| compound | symmetry | case | method | remark | log₁₀ c_eq (dissolved Cl atoms per host atom, T = 100 °C) | log₁₀ c_eq (dissolved Cl atoms per host atom, T = 400 °C) | log₁₀ c_eq (dissolved Cl atoms per host atom, T = 800 °C) |
|---|---|---|---|---|---|---|---|
| MoN (molybdenum mononitride) | Pnma, no. 62 | chlorine interstitial, Cl takes a site of N and pushes that atom out, under 1 bar each of HCl and H2, if no compound forms | r2SCAN+rVV10 on rescaled r2SCAN geometries | not checked against measurements; the defect's cell may have distorted, which slightly raises its energy; the small cell strains the interstitial, raising its energy | -95.6 | -55.4 | -36.6 |